{"formula": "ferroelectric orthorhombic HfO₂", "case": "Vac_O–Vac_O center, lowest formation energy configuration for each q", "xc": "DD-r2SCAN", "remark": "not checked against measurements", "relaxation volume (charge -4, Fermi level at the valence band top) [Å³]": 6.0, "relaxation volume (charge -4, Fermi level at the conduction band bottom) [Å³]": -1.2, "slope of the formation energy with tensile biaxial strain in the (001) plane (charge -4, Fermi level at the valence band top) [meV/%]": -19, "slope of the formation energy with tensile strain under uniaxial stress along [100] (charge -4, Fermi level at the valence band top) [meV/%]": 122}